First-principles data

formula; space group; system; functional; remark; surface energy [J/m2]
Rb4PtAs2(11-20) surface; No. 166; 8.7 Å thick film; AM05; doubtful: it includes the strain energy of another functional's geometry; 0.30
MgAg2SiSSe3(010) surface; No. 8; 12.2 Å thick film; DFT-HSE06; -; 0.39
Nb4B2SnGe(11-20) surface; No. 187; 6.5 Å thick film; DFT-PBEsol; -; 2.71
NbPd(100) surface; No. 12; 9.1 Å thick film; DFT (LDA); doubtful: it includes the strain energy of another functional's geometry; 2.18
NaPbIrH6(110) surface; No. 216; 10.4 Å thick film; DFT-r2SCAN; -; 0.26
La5PSe4(110) surface; No. 139; 9.0 Å thick film; r2SCAN+rVV10; -; 0.73
FeAs4; C2/m; (001) surface, 18.6 Å film; SevenNet-l3i5 (machine-learned potential); -; 0.74
vacancy-ordered double perovskite rubidium hexaiodopalladate(IV); -; (111)-oriented surface, 6.4 Å thick film; BLYP; -; 0.02
B20 PtAl; P213; (001) surface, 7.3 Å film; DFT-PBEsol; -; 1.63
Cu2In2Sb(100) surface; No. 12; 12.9 Å thick film; DFT-PBEsol; -; 0.57
Sc2Au4ZnGa(11-20) surface; No. 166; 6.9 Å thick film; DFT-HSE06; doubtful: it includes the strain energy of another functional's geometry; 1.06
FeCoNi3(001) surface; No. 63; 5.2 Å thick film; DFT-PBEsol; -; 2.80
Ti6Bi2P(10-10) surface; No. 189; 12.5 Å thick film; MACE-MPA-0 (machine-learned potential); -; 1.11
HfPd4Au4(110) surface; No. 139; 12.2 Å thick film; vdW-DF3-opt2; doubtful: it includes the strain energy of another functional's geometry; 1.35
TlIO4 (thallium metaperiodate); No. 88; (100)-oriented surface, 8.8 Å thick film; DFT-PBEsol; -; 0.20
hexagonal perovskite cesium trichlorovanadate(II); -; (11-20)-oriented surface, 10.8 Å thick film; HISS; "not the ground state; doubtful: it includes the strain energy of another functional's geometry"; 0.16
TaV2N(001) surface; No. 12; 5.6 Å thick film; DFT-PBEsol; -; 3.77
PtCu8; I4/mmm; (001) surface, 5.4 Å film; DFT-PBEsol; -; 1.86
CsAuTe(001) surface; No. 51; 21.8 Å thick film; DFT-r2SCAN; -; 0.10
Ca2Pt2In(100) surface; No. 15; 19.3 Å thick film; DFT-r2SCAN; -; 1.08
calcium-intercalated graphite (CaC6); -; (10-10)-oriented surface, 5.0 Å thick film; DFT-HSE06; doubtful: it includes the strain energy of another functional's geometry; 2.69
Cu2PS4(101) surface; No. 121; 13.8 Å thick film; r2SCAN+D3(BJ); -; 0.47
PtHg; P4/mmm; (110) surface, 4.2 Å film; DFT-PBEsol; -; 1.10
Hf2PbC (hafnium lead carbide); No. 194; (11-20)-oriented surface, 6.7 Å thick film; rev-vdW-DF2; doubtful: it includes the strain energy of another functional's geometry; 2.10
Pt2Ni; I4/mmm; (001) surface, 22.0 Å film; DFT-r2SCAN; -; 1.82
Hf4AuZnN2(11-20) surface; No. 187; 6.4 Å thick film; r2SCAN+SOC; doubtful: it includes the strain energy of another functional's geometry; 1.93
Y5Ir2; C2/c; (001) surface, 7.1 Å film; CHGNet 0.3.0 (machine-learned potential); -; 0.84
SrLaCu2Sb2; P-3m1; (11-20) surface, 8.8 Å film; DFT (LDA); doubtful: it includes the strain energy of another functional's geometry; 1.08
BaCaGe(100) surface; No. 62; 12.7 Å thick film; SOGGA; doubtful: it includes the strain energy of another functional's geometry; 0.89
MgSnF6 (magnesium hexafluorostannate); No. 148; (11-20)-oriented surface, 13.3 Å thick film; OFR2; doubtful: it includes the strain energy of another functional's geometry; 0.72
LaCrSe3(010) surface; No. 62; 7.9 Å thick film; DFT-r2SCAN; doubtful: it includes the strain energy of another functional's geometry; 0.79
SnS; I4/m; (110) surface, 11.8 Å film; LAK; doubtful: it includes the strain energy of another functional's geometry; 0.11